Computed values

r2SCAN+rVV10 predicts that the reaction C4H11O3Si* + H* → C4H10 + H2O3Si* at a full inhibitor layer of butyltrihydroxysilane (bound by Si(nBu)(OH)3 → SiC4H11O3* + H*; 2.8 per nm²) on methylated amorphous SiO2 (a model of SiOCH), with 2.8 Si-CH3 and 1.4 OH per nm² (1.45 nm² cell) (remark: this method missed its lab check on layers' densities and losses; one patch of a glass that a learned potential made; the slab may have a lower form) has an energy barrier to reaction of 2.52 eV, a reaction energy ΔE, products in the adsorbed state of -0.89 eV, an overall reaction energy to the desorbed, non-interacting products of -0.46 eV and an E_des of the gaseous product of 0.43 eV. r2SCAN+rVV10 gives one H2 molecule in amorphous SiO2 (OH/Si = 1/6, modeled as Si36O75H6) (at one cell's bottleneck, in a ring of 12 Si and 12 O atoms, centred 2.43 Å from the nearest atom of the undisturbed glass, closest contact H to O 2.40 Å) (remark: the glass is a bond-switching model) a distance covered in the barrier-crossing hop of 4.7 angstrom, a largest shift in position of a glass atom from before to after the hop of 0.1 angstrom, a diffusion barrier of that individual hop from its less stable site, with coarser settings of 0.10 eV and a single-jump Ea from the more stable side (coarser settings) of 0.18 eV. r2SCAN + harmonic transition-state theory predicts that a Ga dangling bond (backed by two As and one O) near the interface of Al2O3 on Ga-terminated GaAs(001) (0.8 Å into the GaAs from interface 1, the upper cation-terminated (001) face of GaAs against Al2O3, total charge 0, reaction: Ga• + HF → Ga-F + H) (remark: one path at one site in one model; the released atom ends up bonded, not free; only H's modes are counted, with one too many at the saddle; no tunnelling; not checked against measurements) has a kr,H/kr,D at 125 °C of 1.7 and a kr,H/kr,D at 400 °C of 1.3. r2SCAN+rVV10 gives the reaction Si-H* + Hf(MeCp)2Me(OMe) → Si-Hf(MeCp)2Me* + MeOH (Hf(MeCp)2Me(OMe) = methoxo(methyl)bis(methylcyclopentadienyl)hafnium) on H-passivated Si(100)-2×1 with each dimer atom bonded to one H (1.18 nm² cell) a length of the new Hf-Si bond in the product of 2.85 angstrom. ωB97M-V//r2SCAN+rVV10 predicts that the reaction C4H9S* + H2O → BuSH + OH* at a full inhibitor layer of butanethiol (bound by BuSH + OH* → C4H9S* + H2O; 5.6 per nm²) on Cu2O(100) with bridging OH at an areal density of 5.6/nm², standing in for copper's native oxide (1.43 nm² cell) (remark: r2SCAN+rVV10 missed its lab check on layers' densities and losses) has an activation energy from the adsorbed state of 2.46 eV, an energy of the transition state with respect to the separated reactants of 2.32 eV and an E(separated products) − E(separated reactants) of 1.54 eV. ωB97M-V//ωB97X-D3(BJ) predicts that the gas-phase dissociation MePO3H2 → CH3P(O)OH + OH (parent molecule: methylphosphonic acid) (remark: not checked against measurements) has a BDE at 0 K of 5.12 eV. r2SCAN predicts that an O atom (bonded to 3 Ga at 1.89 to 1.94 Å) (the higher in coupling of 2 such) in Ga2O3 in the amorphous phase (defect-free, quenched sample 3) (remark: such values missed their lab check; a learned potential made the glass) has a ¹⁷O quadrupolar coupling constant C_Q of 7.34 MHz and a ηQ of 0.36. DD-r2SCAN gives the point defect Ga_i in hexagonal gallium nitride (in its lowest form at each charge) (remark: not checked against measurements) a lowest eigenvalue of the elastic dipole tensor in charge state +3, with the Fermi level at the VBM (positive for lattice expansion) of 12.3 eV, an intermediate principal value of the elastic dipole tensor (positive = expansive) for charge state +3, Fermi level at the VBM of 22.3 eV and a highest elastic dipole principal value for the defect with charge +3, Fermi level at the top of the valence band (expansion positive) of 22.3 eV. optB88-vdW//r2SCAN+rVV10 predicts that the reaction [C5H7O2]* + Ru(dmbd)(CO)3 → [C5H7O2]Ru(dmbd)(CO)2* + CO (Ru(dmbd)(CO)3 = tricarbonyl(2,3-dimethylbutadiene)ruthenium) at a full inhibitor layer of acetylacetone (enol) (bound by Hacac → C5H7O2* + ½ H2; 3.4 per nm²), less one molecule per cell, on bare (100) face of TiN (1.78 nm² cell) (remark: not checked against measurements; from a constrained structure, not a true saddle) has an energy of the transition state with respect to the separated reactants of 2.17 eV. optB88-vdW//rev-vdW-DF2 predicts that cyclo[CH(SiCl)CHCHCHCH]* → cyclo[CH(Si)CHCHCHCH]* + Cl* on Si-terminated RhSi(011) (MnP type, b < a < c) (remark: not checked against measurements) has a surface reaction energy ΔE, each adsorbate in its own cell of 0.16 eV. LDA predicts that layered hexagonal GaN co-doped with 4.17 cat% Zn and 4.17 cat% Ti, held flat (stress-free, one quasi-random Ga44Zn2Ti2N48 cell) (remark: not checked against measurements) has an E − Ewz of 430.1 meV per formula unit. HSE06 on r2SCAN geometries predicts that an O atom (bonded to 3 In and 1 Zn; 2.84 Å from the defect) at interstitial H (charge -1; as H on metal; nearest metals In at 1.8 Å, In at 2.8 Å, Ga at 3.0 Å, Zn at 3.2 Å and In at 3.3 Å) in low-density a-InGaZnO4 model with ρ = 5.24 g·cm⁻³ (remark: such values missed their lab check; a learned potential made the glass; usually not the lowest form at this charge; includes a lasting rearrangement of the glass; the sign means little, as η is near 1) has a ¹⁷O quadrupolar coupling constant C_Q of 1.64 MHz.